DFT results

We ran ωB97M-V//ωB97X-D3(BJ) on gaseous WOCl3⁺ (cation of: trichlorooxotungsten) and found that its ground-state spin multiplicity is 1.

We ran PBE0-D3(BJ)//ωB97X-D3(BJ) on gaseous RuH2F2 (name: difluorodihydridoruthenium) (remark: the singlet is spin-contaminated, so the true gap is probably about twice this) and found that its electronic energy of the singlet relative to the triplet is 0.39 eV.

We ran RPBE//rev-vdW-DF2 on decomposition of adsorbed CCHCHCCHC to adsorbed CHCCHCHC and adsorbed atomic carbon on the Ru(101̄1) surface (remark: the barrier may be too low, as DFT didn't follow the whole path) and found that its activation barrier from the adsorbed reactant is 1.30 eV.

We ran ωB97M-V/SMD//B3LYP-D4 on the second intermediate in the aqueous cleavage of the Si-O bond of SiF3-OSi(OH)3 (a cluster model of SiO2) by H2SO4 (3 further explicit waters, etchant at 1 mol/L, its parts already together, associative path; at this point: adduct) and found that its Si-O Wiberg bond order (bond to the leaving group) is 0.57, its intrinsic atomic orbital charge on the central Si is 1.96 e and its intrinsic atomic orbital charge on the leaving O is -1.03 e.

We ran LAK on r2SCAN geometries on a Ga atom (bonded to 4 O; 3.75 Å from the defect) at an O vacancy (charge +2; the missing O was bonded to 1 Ga and 2 Zn; nearest metals Ga at 2.0 Å, Ga at 3.0 Å, Zn at 3.0 Å, Zn at 3.0 Å and Ga at 3.1 Å) in amorphous phase of InGaZnO₄ (270 K/ps quench) (remark: such values missed their lab check; a learned potential made the glass; includes a lasting rearrangement of the glass; the sign means little, as η is near 1) and found that its quadrupole coupling C_Q of ⁷¹Ga is 13.8 MHz.

When polar orthorhombic (Pca21) ZrO2 with Si on 6.25% of the cation sites ((111) film at 0% biaxial strain, one quasi-random Zr30Si2O64 cell, uniform polarization reversal with the polar and spacer layers swapping roles) is calculated with r2SCAN+rVV10 (remark: this method missed its lab check; real films switch at far lower fields), the intrinsic coercive field from the path's steepest slope (forward) is 13.3 MV/cm and the intrinsic coercive field from the path's steepest slope (backward) is 13.2 MV/cm.

We ran transition-state theory on RPBE//r2SCAN+rVV10 on the etch step (*Si)2(*SiH)SiH + HF(g) → (*Si)(*SiH)SiHF + *SiH (HF breaking the Si-Si back bond) on Si(100)-(2×1), with one H on each dimer atom (1.18 nm² cell) (remark: r2SCAN+rVV10 missed its lab check on barriers) and found that its log10 of the rate of crossing the barrier in s⁻¹ (from the gas at 1 Torr, per free site, 25 °C) is -24.7, its log10 of the rate of crossing the barrier in s⁻¹ (from the gas at 1 Torr, per free site, 250 °C) is -12.7 and its log10 of the rate of crossing the barrier in s⁻¹ (from the gas at 1 Torr, per free site, 600 °C) is -6.1.

When Si–Ge bond cleavage in SiH(GeH₃)F-GeH₃ (a cluster model of SiGe) by HF₂⁻ in aqueous solution (associative pathway, 3 additional explicit waters, etchant concentration 1 mol/L) is calculated with PBE0-D3(BJ)/SMD//B3LYP-D4 (remark: this method missed its lab check; rough, as its top isn't a saddle; B3LYP-D4 and ωB97M-V disagree, so the saddle may be misplaced; ωB97M-V's barriers for Ge and SiGe are far above those from measured etch rates), the Gibbs energy barrier at 25 °C (largest rise from the reactants or any minimum reached first) is 63.0 kJ/mol and the log10 of the Eyring rate per bond in s⁻¹ (25 °C, 1 mol/L of etchant) is 1.7.

When a Br atom (bonded to Al, and to 2 Cu of the surface) of intact adsorbed AlBr3 on adsorbate-free Cu (111) facet (adsorbed at an areal density of 1.14/nm²) is calculated with r2SCAN+rVV10, the bond length Br-Al is 2.46 Å, the shortest bond length Br-Cu (to the surface) is 2.72 Å, the longest bond length Br-Cu (to the surface) is 2.86 Å and the height above the adsorbate-free surface's top heavy atom is 2.4 Å.

When an isolated neutral Si–In atom pair (lowest state found, positive when the dipole vector (− to +) points toward In) is calculated with scalar-relativistic r2SCAN, the dipole moment (0.6 Å apart) is 3.08 D, the dipole moment (0.7 Å apart) is 1.06 D, the dipole moment (0.8 Å apart) is 1.58 D, the dipole moment (0.9 Å apart) is 1.03 D, the dipole moment (1 Å apart) is -0.12 D and the dipole moment (1.1 Å apart) is 0.05 D.

We ran r2SCAN on P in an interstitial position in zinc-blende SiGe (F4̄3m, #216) (ordered alloy, at the energy minimum of the migration path) (remark: a rival form or path lies close; not checked against measurements) and found that its lowest principal value of the elastic dipole (positive if it expands the crystal) (charge -1, Fermi level at the valence band top) is 3.7 eV, its middle principal value of the elastic dipole (positive if it expands the crystal) (charge -1, Fermi level at the valence band top) is 6.4 eV and its highest principal value of the elastic dipole (positive if it expands the crystal) (charge -1, Fermi level at the valence band top) is 20.3 eV.

We ran r2SCAN on C interstitial at the Σ3 (112)[11̄0] symmetric tilt grain boundary in CsCl-type NiAl (most energetically favourable site, 1 impurity atom per 0.80 nm²) and found that its shortest C-Ni distance from the solute is 1.85 Å, its shortest C-Al distance from the solute is 1.94 Å, its Bader charge of the C solute is -1.91 e and its Voronoi volume of the C solute is 7.5 Å³.

We ran a collision-limit estimate on ωB97M-V//PBE0-D3(BJ) on the gas-phase reaction Co(C2Me2)(CO)2(NO) → Co(CO)2(NO) + butyne (C2Me2: 2-butyne, butyne: 2-butyne) (remark: not checked against measurements; the functionals disagree widely; spin-contaminated) and found that its log10 of an upper bound on the high-pressure rate constant in s⁻¹ (200 °C) is 9.9, its log10 of an upper bound on the high-pressure rate constant in s⁻¹ (300 °C) is 11.4 and its log10 of an upper bound on the high-pressure rate constant in s⁻¹ (400 °C) is 12.4.

We ran HSE06 on r2SCAN geometries on a Zn atom (bonded to 4 O; 3.73 Å from the defect) at an O vacancy (charge 0; the missing O was bonded to 2 Ga and 1 Zn; nearest metals Ga at 1.4 Å, Ga at 1.6 Å, Zn at 1.7 Å, Zn at 3.3 Å and Zn at 3.4 Å) in a-GaZnO (Ga:Zn = 1:5) (remark: such values missed their lab check; a learned potential made the glass) and found that its quadrupole coupling C_Q of ⁶⁷Zn is -24.4 MHz.

When a Hf atom (in C6H18HfN3; bonded to 3 N, and to 2 N of the surface) of the adsorbed product of the step N-H* + Hf(NMe2)4 → N-Hf(NMe2)3* + HNMe2 on β-Si₃N₄ (101̄0) facet functionalized with NH₂ at 4.5/nm² and NH at 4.5/nm² (adsorbed at an areal density of 0.76/nm²) is calculated with HSE06 ΔSCF on r2SCAN+rVV10 geometries (remark: not checked against measurements; the product may have lower forms; less sure for a transition metal in a compound), the core-level Hf 4f7/2 binding-energy shift (relative to Hf bonded to 4 N in gaseous Hf(NMe2)4) is -0.95 eV.

When MoF₃(a) → MoF₂(a) + F(a) on the Si-terminated (112) face of the tetragonal polymorph of MoSi₂ is calculated with harmonic transition-state theory on optB88-vdW//rev-vdW-DF2 (remark: the same calculation in rev-vdW-DF2 missed its lab check on barriers; the surface itself rearranges; further bonds break past the saddle), the log10 of the backward rate constant in s⁻¹ (300 °C, per site at unit coverages) is 7.8.

We ran LDA on r2SCAN geometries on the coherent twin boundary on (111) in aluminium nitride (AlN) (F4̄3m, #216) (rotation-type twin) and found that its step in an electron's potential energy across the fault (going towards the cation face) is 0.243 eV.

When Sr-substituted rutile TiO₂ (16-f.u. supercell, 1 Sr_Ti, 1 oxygen vacancy) (lowest in energy of the arrangements tried, relaxed to σij = 0, Cm space group, indexed on the ideal rutile cell with a ≤ b) is calculated with PBEsol on r2SCAN+rVV10 geometries (remark: not checked against measurements; the rutile cell is partly reconstructed; the rutile cell can't hold a distortion that may lower it), the mean Born effective charge of O along a is -2.81 e, the mean Born effective charge of O along b is -2.81 e and the mean Born effective charge of O along c is -3.44 e.

When Y-doped rocksalt Al₀.₈₃Sc₀.₁₇N with 12.5% of the cation sites substituted (zero external stress, random alloy modelled by one Al₃₄Sc₈Y₆N₄₈ SQS) is calculated with r2SCAN (remark: not checked against measurements), the lattice constant a is 4.278 Å.

When a stack of amorphous Al2O3 between TiN(001) electrodes (interface 2) is calculated with HSE06 (remark: one small model of the interface; this method failed its lab check on electron barriers), the hole barrier from the Fermi level to the oxide's VBM is 4.49 eV.

We ran harmonic transition-state theory on optB88-vdW//rev-vdW-DF2 on the reaction Cu(Me-amd)* → Cu(CH3NC(CH3)NCH2)* + H* on Al-terminated θ-CuAl2(001) (Me-amd: N,N'-dimethylacetamidinate) (remark: the same calculation in rev-vdW-DF2 missed its lab check on barriers; the surface itself rearranges) and found that its log10 of the forward rate constant in s⁻¹ (200 °C) is 6.0, its log10 of the forward rate constant in s⁻¹ (300 °C) is 6.9, its log10 of the forward rate constant in s⁻¹ (400 °C) is 7.5, its log10 of the backward rate constant in s⁻¹ (300 °C, per site at unit coverages) is 6.8 and its log10 of the reaction probability per collision from the gas (300 °C) is 0.0.

When the gas-phase reaction TaCl4(NiPr2) → TaCl4(NHiPr) + propene is calculated with PBE0-D3(BJ), the magnitude of the transition state's imaginary frequency is 387 cm-1, the C-H distance in the transition state (breaking bond) is 1.153 Å, the N-C distance in the transition state (breaking bond) is 2.914 Å and the N-H distance in the transition state (forming bond) is 2.007 Å.

When polar o-HfO₂ with 18.8% of the cations replaced by Ti (at zero stress, single quasirandom Hf₂₆Ti₆O₆₄ supercell without domain walls, tensor axes: 1 long axis, 3 along P (P = 0 in fluorite)) is calculated with LDA (remark: not checked against measurements), the elastic constant C11 is 380 GPa, the elastic constant C22 is 404 GPa, the elastic constant C33 is 390 GPa, the elastic constant C23 is 130 GPa, the elastic constant C13 is 107 GPa and the elastic constant C12 is 145 GPa.

When cyclo[CCHCHCHCH] adsorbed on Si-terminated C54-TiSi2(111) precovered with 8.8 Si per nm² (1.36 nm² cell) is calculated with optB88-vdW//rev-vdW-DF2 (remark: the same calculation in rev-vdW-DF2 missed its lab check on clean surfaces; the surface itself rearranges), the change in adsorption energy from the clean surface (positive if weaker) is 0.24 eV.

We ran r2SCAN on PbRh (P6/mmm, #191) (remark: not checked against measurements; the phonons aren't converged; the lattice has imaginary phonons at 295 K in one or more functionals) and found that its product ρλ of resistivity and mean free path (constant mean free path, along a) is 49.4 ×10⁻¹⁶ Ω m², its product ρλ of resistivity and mean free path (constant mean free path, along c) is 6.57 ×10⁻¹⁶ Ω m² and its product ρλ of resistivity and mean free path (constant mean free path, averaged over directions) is 15.6 ×10⁻¹⁶ Ω m².

When an isolated neutral N–Ru atom pair (lowest electronic state found, relative to the separated-atom limit) is calculated with scalar-relativistic LDA (remark: not checked against measurements), the interaction energy (1 Å apart) is 24.55 eV, the interaction energy (1.1 Å apart) is 9.468 eV, the interaction energy (1.2 Å apart) is 0.870 eV, the interaction energy (1.3 Å apart) is -3.902 eV and the interaction energy (1.4 Å apart) is -6.313 eV.

When the gas-phase reaction CrO2(NEtMe)2 → CrO2(NEtMe) + NEtMe is calculated with a collision-limit estimate on r2SCAN-D4//PBE0-D3(BJ) (remark: not checked against measurements), the log10 of an upper bound on the high-pressure rate constant in s⁻¹ (200 °C) is -6.8, the log10 of an upper bound on the high-pressure rate constant in s⁻¹ (300 °C) is -2.1 and the log10 of an upper bound on the high-pressure rate constant in s⁻¹ (400 °C) is 1.3.

When an O atom (bonded to 2 Ga and 1 Zn at 1.84 to 2.02 Å) in amorphous Ga-Zn oxide (Ga:Zn = 2:1) (defect-free, quenched sample 1) is calculated with r2SCAN (remark: such values missed their lab check; a learned potential made the glass), the quadrupole coupling C_Q of ¹⁷O is 5.05 MHz and the field-gradient asymmetry η is 0.12.

When Hf₀.₂₅Zr₀.₇₅O₂, tetragonal, S.G. P42/nmc (zero external stress, random alloy modelled by one Zr₂₄Hf₈O₆₄ SQS) is calculated with HSE06 on r2SCAN+rVV10 geometries (remark: the same calculation in r2SCAN+rVV10 missed its lab check), the energy relative to the polar Pca21 phase is 42.8 meV per formula unit.

We ran optB88-vdW//r2SCAN+rVV10 on butanethiol adsorbed on (101) face of α-cristobalite (SiO₂) bearing 4.9 chlorine atoms per square nanometer (1.63 nm² of surface per supercell) (remark: not checked against measurements) and found that its molecular adsorption energy (negative if bound) is -0.56 eV.

We ran r2SCAN on C adsorbed on Mo/Si-terminated A15 Mo₃Si(100) (one atom per surface cell) (simulation cell covering 95 Å² of surface) (remark: not checked against measurements) and found that its fraction of reflected electrons that keep their in-plane wavevector is 0.58 and its fraction of electrons reflected into another band is 0.51.

We ran HSE06 on O vacancy with 2 added H atoms near the amorphous Al₂O₃/amorphous SiO₂ interface (at a depth of 2.1 Å in amorphous Al₂O₃ from interface 1) (remark: one site in one model; an unsure charge correction; a lower structure may be missing; not checked against measurements) and found that its binding energy (positive if bound) relative to 2 separate atoms of interstitial H 2.1 Å into the amorphous Al2O3 (Fermi level at mid-gap of amorphous Al2O3) is 0.37 eV.